First-principles data

AsGe$_{2}$S$_{2}$SeZr$_{3}$ in Pmmn, no. 59 was studied in DFT (r2SCAN), where its density equals 6.36 g/cm³, its energy above competing phases equals 43 meV/atom, its cohesive energy equals 5.26 eV/atom and its states at Fermi level equals 0.27 per eV per atom. Ba4As2Se in Cc was studied in DFT (r2SCAN), where its density equals 5.20 g/cm³, its energy above competing phases equals -27 meV/atom and its cohesive energy equals 4.01 eV/atom. chalcopyrite silver gallium telluride was studied in r2SCAN+rVV10, where its density equals 5.96 g/cm³, its energy above competing phases equals -25 meV/atom and its cohesive energy equals 3.10 eV/atom. In experiments on it, the density is 6.08 g/cm³ (chalcopyrite, 298 K) and the cohesive energy is 2.81 eV per atom (mass spectrometry). CaMgS$_{2}$ in P3m1, no. 156 was studied in r2SCAN+rVV10, where its density equals 2.30 g/cm³, its energy above competing phases equals 154 meV/atom and its cohesive energy equals 4.48 eV/atom. ordered Mg$_{0.5}$Cd$_{0.5}$Ta$_{2}$O$_{6}$ in Cmmm, no. 65 was studied in hybrid DFT (HSE06), where its density equals 8.15 g/cm³ and its energy above competing phases equals 22 meV/atom. Within r2SCAN+rVV10, Ba$_{5}$Bi$_{2}$Te$_{2}$ in Cmcm, no. 63 is found to have a density of 5.90 g/cm³, an energy above competing phases of 91 meV/atom and a cohesive energy of 3.90 eV/atom. Within DFT (r2SCAN), Ga$_{6}$Na$_{4}$Pd$_{7}$ in Im$\bar{3}$m, no. 229 is found to have a density of 7.24 g/cm³, an energy above competing phases of 85 meV/atom, a cohesive energy of 3.38 eV/atom and a states at Fermi level of 0.29 per eV per atom. BaBi$_{2}$Rh$_{2}$ in P2$_{1}$/m, no. 11 was studied in r2SCAN+rVV10, where its density equals 10.23 g/cm³, its energy above competing phases equals 16 meV/atom, its cohesive energy equals 4.32 eV/atom and its states at Fermi level equals 0.55 per eV per atom.